Crystal	Symmetry	System	Method	Remark	Result
Si(100)-(2×1), with one H on each dimer atom, then modified (H replaced by Cl: 1.7 per nm²)	-	recoil ejection of SiCl from the surface, kick along the outward normal to the group SiCl as a whole, which has 3 Si-Si bonds to the surface and whose Si lies 1.95 Å below the highest atom, 1.18 nm² cell at 0 K, one trajectory after a recoil of 10.16 eV	r2SCAN molecular dynamics	-	Ek of SiCl normal to the surface (t = 115.71 fs) 0.77 eV; Ek of SiCl normal to the surface (t = 150.91 fs) 0.50 eV
zinc-blende InP	-	O–vacancy defect pair (OP–VIn), defect charge -2, point group C3v	PBEsol at r2SCAN's lattice	the cell may be too small	mean O–In distance over 3 neighbors of the defect O atom in a 64-site cell with one k-point 2.190 Å
all-amorphous HfO2-on-In3GaZn2O8 stack	-	O vacancy with added 2 H (charge +2; 1.3 Å into the amorphous In3GaZn2O8 from the interface; nearest its centre are In at 0.5 Å, O at 1.8 Å and O at 1.9 Å) in a stack	PBEsol on HSE06 geometries	atoms' shifts narrowly missed their lab check; one small model of the interface	defect-induced initial-state O 1s CLS of a single atom at 6.4 Å from the centre of the defect 0.29 eV
HfO2(-111) (monoclinic, chlorinated surface, 9.2 Cl/nm²)	-	top Hf atom (originally bonded to 4 O and 3 Cl) carrying 4 SCH3 (the surface has 4 Cl fewer), 1.31 nm^2 surface supercell	r2SCAN+rVV10	includes the strain of a crowded layer	q_Bader(Hf) 2.38 e; total Bader charge of the ligands -2.16 e; displacement of the Hf atom toward the vacuum 1.89 Å; shortest Hf-surface bond distance, d_min 2.03 Å; number of surface atoms still bonded to the Hf atom 1
[Ba(C6H4O2)(OH)(H2O)6]- (solvent: water)	-	distorted capped square antiprismatic, singlet, ligand bound by 2 phenolic O; ligand, in any protonation state: catecholate	B3LYP-D4/C-PCM with no outer waters	-	highest ν_harm 3849 cm^-1
the first intermediate in the aqueous cleavage of the In-As bond of In(OH)2(H2O)-AsH2 (a cluster model of InAs) by HF	-	2 further explicit waters, etchant at 1 mol/L, a path on which the metal first binds the new group; at this point: with the bond whole and a new group other than water on the metal	B3LYP-D4/C-PCM	-	interatomic distance r(In-As) for the bond to the departing group 2.583 Å; new In–F bond length 2.094 Å; angle between the newly bound group and the leaving group at the reaction center 116 deg
Ru	P63/mmc	bound vacancy–argon pair, Ar with 12 Ru in its coordination shell, energy to create the vacancy included, uptake from Ar gas	RPBE on rescaled r2SCAN geometries	not checked against measurements	dissolution energy neglecting zero-point vibrations 8.92 eV; E_sol incl. r2SCAN ZPE 8.95 eV
zircon-type ZrSiO4	-	vacancy–H defect pair (V_O–H_i), charge -2, spin 1/2, about C1 symmetry, nucleus: Si with 3 O at 1.70 to 1.72 Å, 2.75 Å from the atom with the most spin	HSE06	-	∫(ρ↑ − ρ↓) dV over the atom's Voronoi cell 0.056 electrons; integrated s spin density inside the atomic PAW sphere -0.006 electrons; spin-up minus spin-down p occupation in the atom's PAW sphere 0.004 electrons; Nd↑ − Nd↓ in the atom's PAW sphere 0.010 electrons
α-quartz SiO2(10-10) with 7.6 vicinal silanols per nm²	-	surface O atom (bonded to H and Si, and to In of the adsorbate; donating an H bond to O; level with the adsorbate-free surface's top heavy atom) beside the adsorbed product of the step O-H* + InMe3 → O-InMe2* + CH4, adsorbed at a surface density of 0.76 × 10¹⁴ per cm²	r2SCAN on r2SCAN+rVV10 geometries	the product may have lower forms	ground-state q_Bader(O) -1.51 e; Q_Bader of O (final state, incl. core-hole charge) -0.89 e
dissociation of Mo(NH2)(PF3)5* into Mo(PF3)5* and NH2* on Mo/N-terminated β-Mo2N(001)	-	-	rev-vdW-DF2	further bonds break past the saddle	Mo–N distance in the transition state, breaking bond 2.81 Å; magnitude of the TS imaginary frequency with the slab atoms held fixed 221 cm^-1; Q_ads^TS (Bader, net) -0.99 e; zero-point vibrational energy correction to the forward reaction barrier -0.03 eV
the gas-phase dissociative ionization e⁻ + HfCp(NMe2)3 → HfCp(NMe2)2 + NMe2⁺ (rearranged) + 2 e⁻	-	-	ωB97M-V//ωB97X-D3(BJ)	not checked against measurements	thermochemical reaction threshold ΔE(0 K) 9.68 eV
the reaction C2H4* → CH2CH* + H* on Ir(100)	-	-	rev-vdW-DF2	not checked against measurements	ΔE of reaction with adsorbates at infinite separation -0.41 eV
Mg/Sb co-substituted anatase TiO2 with 4 Mg and 8 Sb on the Ti sublattice per 12 f.u.	-	lowest-energy configuration found, zero stress, space group Cm, ideal anatase axes with a ≤ b	LDA	the same calculation in PBEsol on the r2SCAN+rVV10 structure missed its lab check	electronic dielectric constant along a 3.86; ε^∞_bb 3.94; ε∞ (E ∥ c) 3.95
reaction Cu(Me-amd)* → Cu(CH3NC(CH3)NCH2)* + H* on Al-terminated θ-CuAl2(001) precovered with 6.2 C2H5 per nm²	-	1.46 nm² cell, Me-amd: N,N'-dimethylacetamidinate	optB88-vdW//rev-vdW-DF2	the same calculation in rev-vdW-DF2 missed its lab check on clean surfaces' barriers; the layer has a lower arrangement that the search missed; the surface itself rearranges; the layer rearranges into a higher form than its reference, and a lower one may exist	ETS − E(gas-phase reactant) -1.02 eV; ΔΔE_TS (covered − clean, each vs. gas phase) 2.83 eV
SiBrN(CH3)2* → N(CH3)2* + SiBr* on the Si-terminated HfSi(210) surface (b < c < a)	-	-	rev-vdW-DF2	this method missed its lab check	ETS − EIS, with the adsorbed reactant as initial state 0.85 eV
Cl(ads) on Mo3Si(110) (Si termination, Mo precoverage 17.7 nm⁻²)	-	cell cross-section 1.35 nm^2	r2SCAN+rVV10//rev-vdW-DF2	the same calculation in rev-vdW-DF2 missed its lab check on clean surfaces	E_ads (negative if bound) -5.41 eV; change in adsorbate binding energy from the clean surface (positive = weakened, negative = strengthened) -2.06 eV
aqueous Si-O scission with H3PO4 as the etching species (Si(OSiH3)(OH)2-OSiH3 cluster for SiO2)	-	1 further explicit water, etchant at 1 mol/L, associative path	ωB97M-V/SMD//B3LYP-D4	this method missed its lab check	overall free-energy barrier ΔG‡ (25 °C, largest climb from the reactants or any earlier minimum) 82.0 kJ/mol; log10 of the pseudo-first-order Eyring rate constant per bond in s⁻¹ at 25 °C and 1 mol/L etchant -1.6; log_10 of the per-bond second-order Eyring rate constant (M⁻¹ s⁻¹) at 25 °C in the dilute limit -1.6
rutile TiO2	-	Ti-site Pd (PdTi), charge +1, spin 1/2, about C1 symmetry, nucleus: Ti with 6 O at 1.80 to 2.16 Å, 2.16 Å from the atom with the most spin	DD-PBE0 on HSE06 geometries	not checked against measurements; a lower, rearranged state exists; the sign means little, as η is near 1	⁴⁷Ti QCC -23.1 MHz
amorphous InGaZnO4 with 6.9 OH per nm²	-	N atom (bonded to 2 C and Ga, and to Ga of the surface) of intact adsorbed Ga(NMe2)3, coverage 0.86 per nm²	r2SCAN ΔSCF on r2SCAN+rVV10 geometries	its lab check passed, but had no case like this; one small patch, and a learned potential made the glass; the surface is metastable, as it has a lower form; a bond of the surface opens	N 1s binding energy (referenced to the vacuum level of the adsorbate-free surface, calibrated to one measured line) 404.10 eV
In-Ga-Zn oxide (amorphous, 2:1:3 metal atomic ratio)	-	O atom (bonded to 1 In and 2 Ga; 3.97 Å from the defect) at interstitial H (charge -1; as a hydroxyl; nearest metals Zn at 2.3 Å, Zn at 2.3 Å, Zn at 2.5 Å, Zn at 2.6 Å and Zn at 2.8 Å)	r²SCAN	not checked against measurements; a learned potential made the glass; metals trap two of the electrons, and in HSE06 such forms are almost never as stable as charge +1; includes a lasting rearrangement of the glass; without the cell's charged background, about 0.2 eV higher per unit of positive charge; with the core hole its sign may differ	initial-state chemical shift of the O 1s binding energy from its mean in the defect-free film 0.17 eV; O 1s binding energy shift without final-state effects, relative to the same atom in the absence of the defect 0.08 eV
interstitial B at the Σ9 (221)[1-10] symmetric tilt grain boundary in CsCl-type NiAl	-	0.25 nm² of boundary per B atom, tensile test along the boundary normal at T = 0 K, in-plane lattice constants held fixed, 56-site bicrystal, shortest in-plane dimension 4.0 Å, boundary separation 14 Å, zero strain at the length of the solute-free bicrystal	r²SCAN	a lower structure of the boundary may exist	distance between the Al-Ni neighbours that the load stretches most (at 0% strain) 2.39 Å; maximum void radius under 0% tensile strain, atomic radii not subtracted 2.1 Å
oxygen vacancy close to the interface between amorphous Al2O3 and (-201) β-Ga2O3	-	3.3 Å into the β-Ga2O3 from interface 1, total charge +2, reaction: H in the O vacancy + H on a nearby anion → the vacancy + H2	HSE06 + transition-state theory with a kT/h prefactor	one path at one site in one model; not checked against measurements	base-10 logarithm of the zero-point-corrected forward rate in s⁻¹ at 125 °C -6.6; base-10 logarithm of the zero-point-corrected forward rate in s⁻¹ at 400 °C 1.6; log10 k_−1 (k_−1 in s⁻¹, reverse step, ZPE-corrected) at 125 °C 0.7; log10 k_−1 (k_−1 in s⁻¹, reverse step, ZPE-corrected) at 400 °C 5.9
reaction Ru(CO)4* → Ru(CO)3* + CO* on Ru/Si-terminated CsCl-type RuSi(110) precovered with 5.1 Cl per nm²	-	cell cross-section 0.97 nm^2	harmonic transition-state theory on r2SCAN+rVV10//rev-vdW-DF2	the same calculation in rev-vdW-DF2 missed its lab check on clean surfaces' barriers; the barrier may be too high, as the path starts above the reactants' lowest state; the saddle has no imaginary mode on a rigid slab; the layer rearranges into a higher form than its reference, and a lower one may exist; may be too fast, as any rise to the separated fragments isn't counted	log10 of the reactive sticking coefficient at 300 °C, neglecting site blocking by the layer 0.0
AlN(10-10):OH,H (one OH per top Al, one H per top N) with 4.3 OH nm⁻² → Br	-	removal of one surface atom as AlBr3(g), 0.93 nm^2 surface supercell	RPBE//r2SCAN+rVV10	not checked against measurements; an upper bound; the starting surface has a lower form	energy cost of removal at the easiest site found, with any ligands abstracted from the surface 4.47 eV